r2SCAN gives Al2AsGa2P3 [R3m, no. 160] a cell volume per atom of 21.0 Å³/atom.